At the PBEsol level, the (10-11) surface plane of trigonal Ba2SH2 [P-3m1] (10.2 Å thick) shows a specific surface energy of 0.7 J m-2.
At the r²SCAN level, the (111) surface of AuAg3In8 [Pm-3m] (7.6 Å film) shows a specific surface energy of 0.6 J m-2.
According to PBEsol, the (010) surface plane of monoclinic PtNiCu6 [C2/m] (9.1 Å thick) has a specific surface energy of 2.0 J m-2.
At the LDA level, the (11-20) surface plane of rhombohedral InBiTe2 [R-3m] (9.0 Å thick) (remark: doubtful: it includes the strain energy of another functional's geometry) shows a specific surface energy of 0.4 J m-2.
According to BLYP+D3, the (100) surface of Al5P4Sb [I-4] (13.3 Å film) (remark: doubtful: it includes the strain energy of another functional's geometry) has a specific surface energy of 1.6 J m-2.
According to r2SCAN+D3(BJ), the (101) surface plane of tetragonal Ca4PtAu [P4/mmm] (16.2 Å thick) has a specific surface energy of 0.6 J m-2.
At the HSE06 level, the (001) surface plane of orthorhombic CaGeO3 perovskite (5.3 Å thick) (remark: doubtful: it includes the strain energy of another functional's geometry) shows a specific surface energy of 0.9 J m-2.
According to HSE06, the (010) surface of Au3In4Sb2 [Immm] (4.7 Å film) (remark: doubtful: it includes the strain energy of another functional's geometry) has a specific surface energy of 0.4 J m-2.
At the r2SCAN+SOC level, the (100) surface plane of orthorhombic Pd3Se [Cmcm] (7.7 Å thick) (remark: doubtful: it includes the strain energy of another functional's geometry) shows a specific surface energy of 1.3 J m-2.
According to r2SCAN+rVV10, the (010) surface of Cs4RuO4 [C2/m] (13.2 Å film) (remark: doubtful: it includes the strain energy of another functional's geometry) has a specific surface energy of 0.6 J m-2.
At the HISS+SOC level, the (100) surface of HgTl4S2 [P-1] (7.8 Å film) (remark: doubtful: it includes the strain energy of another functional's geometry) shows a specific surface energy of 0.2 J m-2.
At the PET-MAD-S 1.6 (machine-learned potential) level, the (100) surface plane of tetragonal BaAuSn3 [I4mm] (10.0 Å thick) shows a specific surface energy of 0.5 J m-2.